Calculated properties

A Ga atom (bonded to 4 O and 1 H; to 5 O without the defect; 1.85 Å from the defect) at interstitial H (charge -1; as H on metal; nearest metals In at 1.8 Å, Ga at 1.9 Å, In at 2.5 Å, Zn at 2.6 Å and In at 3.2 Å) in a-In–Ga–Zn–O with cation ratio In:Ga:Zn = 2:3:1 was studied in LAK on r²SCAN geometries (remark: such values missed their lab check; a learned potential made the glass; usually not the lowest form at this charge), where its C_Q(⁷¹Ga) equals 27.5 MHz.
An In atom (bonded to 6 O; 2.61 Å from the defect) at interstitial H (charge -1; as a hydroxyl; nearest metals Zn at 2.6 Å, In at 2.6 Å, In at 2.9 Å, In at 2.9 Å and In at 3.0 Å) in a-In–Ga–Zn–O with cation ratio In:Ga:Zn = 2:1:2 was studied in r²SCAN (remark: such values missed their lab check, which had only other elements; a learned potential made the glass; it may ionize in a larger cell; metals trap two of the electrons, and in HSE06 such forms are almost never as stable as charge +1), where its ¹¹⁵In NMR quadrupolar coupling parameter C_Q equals -91 MHz and its EFG asymmetry parameter η equals 0.60.
A Zn atom (bonded to 4 O at 1.90 to 2.09 Å) in amorphous Ga-Zn oxide (Ga:Zn = 1:2) (defect-free, quenched sample 3) was studied in r²SCAN (remark: such values missed their lab check; a learned potential made the glass), where its ⁶⁷Zn quadrupole coupling constant (C_Q) equals 18.3 MHz and its EFG asymmetry parameter η equals 0.62.
Within ωB97X-D3(BJ), gaseous Rh(PH2)(CO)2 is found to have a dipole moment of 1.12 D.
A defect pair of fluorine at an interstitial site and a titanium dopant on a zirconium site (Fᵢ–Ti(Zr)) in monoclinic ZrO₂ (P2₁/c, monoclinic) (charge -2, spin 1/2, about C1 symmetry, nucleus: Ti with 7 O at 1.97 to 2.44 Å, part of the defect and with the most spin) was studied in r²SCAN on HSE06 geometries (remark: transition-metal guests' couplings missed their lab check; the orbital term is left out, and may be large; in a test radical the isotropic part was over 25% off the all-electron value), where its A_dip(⁴⁷Ti) (A∥ = A_iso + 2A_dip) equals 14.3 MHz.
Within harmonic transition-state theory on rev-vdW-DF2, the reaction Rh(acac)(cod)* → Rh(cyclo[CCH2CH2CHCHCH2CH2CH])(acac)* + H* on Rh(211) precovered with 11.2 B per nm² (1.78 nm² cell, acac: acetylacetonate, cod: 1,5-cyclooctadiene) (remark: this method missed its lab check on clean surfaces' barriers; the surface itself rearranges; may be too fast, as any rise to the separated fragments isn't counted) is found to have a log10 kf(200 °C) in s⁻¹ of 8.8, a log10 kf(300 °C) in s⁻¹ of 9.5 and a log10 kf(400 °C) in s⁻¹ of 10.1.
Within r²SCAN molecular dynamics, the recoil ejection of AlO from the surface of aluminum (110) (clean starting surface, added oxygen coverage 4.4 nm⁻²) (whole AlO group kicked away from the surface along its normal, ligands shared with neighbours included, 1 Al-Al, 3 Al-O and 1 O-Al surface bonds, Al 0.94 Å below the topmost atom, 0.90 nm² slab cell at 0 K, single trajectory, 11.85 eV recoil, fragment = kicked atoms and clinging ligands, less whatever has broken away) is found to have a normal kinetic energy of the departing fragment at 108.25 fs of 0.40 eV, a normal kinetic energy of the departing fragment at 178.38 fs of 0.05 eV, a normal kinetic energy of the departing fragment at 206.05 fs of 1.14 eV, a normal kinetic energy of the departing fragment at 235.59 fs of 1.13 eV and a normal kinetic energy of the departing fragment at 259.22 fs of 0.26 eV.
Within ωB97M-V/SMD//B3LYP-D4, Zr–O bond cleavage in Zr(OH)F₂-OZr(OH)₃ (a cluster model of ZrO₂) by HCl in aqueous solution (3 additional explicit water molecules, 1 M preassociated etchant, incoming ligand binds to the metal first) (remark: this method missed its lab check; the change with temperature is unreliable; the metal has fewer neighbors than in many solids, so may react far more easily than its film; the metal may hold too few waters; ωB97M-V's barriers on metals are below measured ones; forms with a further bridge, which can be much lower, were left out) is found to have a ΔG‡ at 80 °C (maximum rise in G from the reactants or any prior minimum) of 52.2 kJ mol⁻¹ and a log10 of the per-bond transition state theory rate in s⁻¹ at 80 °C with 1 M preformed etchant complex of 5.1.
Within r²SCAN+rVV10 with PBEsol's Born charges and ε∞, perovskite NaTaO3 ((110) film at 0% biaxial strain, space group P-1, pseudocubic axes a ≤ b, single domain at 0 K and fixed strain) (remark: this method missed its lab check; its force constants are noisier than usual; the soft mode is very sensitive to the pseudopotentials) is found to have a lowest principal value of the static dielectric constant κ of 116, a middle eigenvalue of the static dielectric tensor of 132 and an ε_static (largest eigenvalue) of 292.
a Ga dangling bond (backed by three N) with added O near the interface of SiO2 on the polar faces of GaN (0.7 Å into the GaN from interface 1, the Ga face, (0001), of GaN against SiO2) was studied in r²SCAN (remark: one site in one model; a lower structure may be missing; the passivant also bonds to other atoms; the same calculation in HSE06 missed its lab check), where its (+1/0) charge transition level above the VBM of GaN equals 0.14 eV and its (0/-1) charge transition level above the VBM of GaN equals 0.52 eV.
pyridine adsorbed on AlN(10-10), with one OH on each top Al and one H on each top N (adsorbed as the whole molecule, 1.08 per square nanometre) was studied in HSE06-D3//r²SCAN+rVV10 (remark: not checked against measurements; the surface is metastable, as it has a lower form), where its Ead (negative values indicate attraction to the surface) equals -0.64 eV.
Within r²SCAN+rVV10, the tetragonal (P42/nmc) phase of ZrO₂ doped with Sc on 12.5% of cation sites, with 3.12% of the O sites vacant for charge compensation (in-plane cell vectors of the polar phase's (111) plane scaled by +2% biaxial strain, own orientation of lowest energy, one special quasi-random Zr₂₈Sc₄O₆₂ cell) (remark: the tetragonal cell is distorted, and is tetragonal only on average) is found to have a cell volume normalized per cation site of 33.98 Å3 and an average in-plane normal stress, (σ1 + σ2)/2, tension positive of 3.6 GPa.
Within rev-vdW-DF2, the band of the bend of OH bonded to Ga and In (the highest in wavenumber of 4 such; one mode per cell) at the reacting site before the step O-SiH2(NEt2)* + H2O → O-SiH2(OH)* + HNEt2 (earlier: SiH2(NEt2)2 binds at O-H and loses NEt2 as HNEt2) on a-InGaZnO₄ (6.9 OH/nm²) (lateral cell size 1.2 nm²) (remark: such values missed their lab check in r2SCAN+rVV10; one small patch, and a learned potential made the glass) is found to have a ν̃_harm of 1140 cm^-1.
Within r²SCAN, Ta on an interfacial Si site (coincidence interface, Si-terminated CoSi₂(111) / N-terminated WC-type TaN(0001)) (Si-site substitutional solute 0.5 Å off the interface plane, 1 solute per 0.86 nm², 7:12 surface-cell ratio, 10.9° in-plane rotation, TaN under -2.2% and -2.2% strain) (remark: not checked against measurements; an idealized interface, with no sites tried inside the TaN; a lower structure may exist; the clean interface may be only metastable) is found to have a ΔE_seg from a substitutional site in bulk CoSi₂ (negative = attractive) of -1.70 eV.
Within r²SCAN+rVV10, the reaction B-C + CH3OH → B-OCH3 + H-C of one molecule with one B-C bond in Si₂₈B₂₄N₅₄C₈H₁₀ model of amorphous SiBCN with 8 at.% hydrogen (single representative site, B-C length 1.6 Å, attacked B coordination 2 N + 1 C, leaving C coordination 2 B + 2 Si, angles at C of 92, 118 and 121 deg to the bond) (remark: barely checked against measurements; the glass is a bond-switching model; this glass's gap and easiest reactions may be those of defects; probably about 0.2 eV too low, to judge by coupled cluster on molecules) is found to have a ΔE‡ (relative to the separated gas molecule and glass) of 2.37 eV.
Within PBEsol with a finer k-mesh on r²SCAN+rVV10 geometries, a (001)-oriented polar orthorhombic Hf₀.₅Zr₀.₅O₂ film (space group Pca2_1) between two short-circuited CoAl(110) electrodes (8 cation planes thick, ordered alloy, CsCl-type CoAl strained to fit the film, abrupt single-domain model, polarization counted from cubic fluorite, polarized from bottom to top, with one O vacancy in the outermost layer at the bottom interface, one per 79 Å², neutral cell) (remark: not checked against measurements; the electrode is strained by up to 6.9%) is found to have an uncorrected vacancy formation energy referenced to O₂ at 0 K of 3.87 eV.